{"compound": "Ba1 K2 Mg1 O8 P2", "space_group": "P-3m1, no. 164", "system": "-1.5% biaxial (0001) strain at constant perpendicular cell length", "method": "r²SCAN", "mean distance to the nearest neighbour [Å]": 1.821, "shortest distance from Mg to its first shell of neighbours [Å]": 2.081, "longest distance from Mg to its first shell of neighbours [Å]": 2.081}